An H atom (neighbours Zn at 1.67 Å (which has 4 O), Zn at 1.78 Å (4 O), Zn at 2.18 Å (4 O); nearest O at 2.40 and 2.44 Å) at an O vacancy with one H 2.6 Å away (charge -1; as H on metal; the missing O was bonded to 3 In and 1 Zn; the metals nearest to the vacant site are In at 1.8 Å, Zn at 2.3 Å, In at 2.3 Å, In at 2.6 Å and Zn at 2.8 Å) in amorphous oxide with a metal composition of In:Ga:Zn = 2:1:3 was studied in HSE06 on r2SCAN geometries (remark: such values missed their lab check, which had only other elements; a learned potential made the glass; it may ionize in a larger cell; metals trap two of the electrons, and in HSE06 such forms are almost never as stable as charge +1), where its NQCC C_Q for ²H equals 0.048 MHz and its EFG asymmetry parameter η equals 0.78.
An H atom (neighbours In at 1.78 Å (which has 4 O), In at 2.29 Å (5 O); nearest O at 2.65 and 2.81 Å) at an O vacancy holding two H (charge +2; as one H on metal and a hydroxyl; the missing O was bonded to 3 In; nearest metals In at 2.0 Å, In at 2.3 Å, In at 2.7 Å, Zn at 2.8 Å and In at 3.5 Å) in amorphous indium-zinc oxide (5:1 In:Zn) was studied in HSE06 on r2SCAN geometries (remark: such values missed their lab check, which had only other elements; a learned potential made the glass), where its NQCC C_Q for ²H equals 0.056 MHz and its EFG asymmetry parameter η equals 0.23.
An H atom (neighbours Ga at 1.62 Å (which has 3 O), Zn at 1.89 Å (3 O); nearest O at 2.74 and 2.78 Å) at an O vacancy holding one H (charge +1; as H on metal; the missing O was bonded to 2 Ga and 1 Zn; nearest metals Ga at 1.7 Å, Zn at 2.0 Å, Ga at 2.9 Å, Zn at 3.1 Å and Ga at 3.4 Å) in amorphous gallium-zinc oxide (1:5 Ga:Zn) was studied in HSE06 on r2SCAN geometries (remark: such values missed their lab check, which had only other elements; a learned potential made the glass), where its NQCC C_Q for ²H equals 0.063 MHz and its EFG asymmetry parameter η equals 0.34.
Within HSE06 on r2SCAN geometries, an H atom (neighbours Ga at 1.54 Å (which has 3 O), Ga at 2.10 Å (5 O); nearest O at 2.41 and 2.42 Å) at an O vacancy with two H 3.5 and 4.1 Å away (charge 0; as two H on metals; the missing O was bonded to 1 In and 2 Ga; the metals nearest to the vacant site are Ga at 2.0 Å, In at 2.0 Å, Ga at 2.3 Å, In at 3.0 Å and In at 3.5 Å) in amorphous In-Ga oxide (In:Ga = 1:2) (remark: such values missed their lab check, which had only other elements; a learned potential made the glass) is found to have a NQCC C_Q for ²H of 0.089 MHz and an EFG asymmetry parameter η of 0.17.
An H atom (neighbours Ga at 1.60 Å (which has 4 O), In at 2.31 Å (5 O); nearest O at 2.58 and 2.63 Å) at an O vacancy holding one H (charge +1; as H on metal; the missing O was bonded to 2 In and 2 Ga; nearest metals Ga at 1.9 Å, Ga at 2.4 Å, In at 2.4 Å, In at 2.8 Å and In at 3.4 Å) in amorphous oxide with a metal composition of In:Ga:Zn = 2:3:1 was studied in LAK on r2SCAN geometries (remark: such values missed their lab check, which had only other elements; a learned potential made the glass), where its NQCC C_Q for ²H equals 0.069 MHz and its EFG asymmetry parameter η equals 0.14.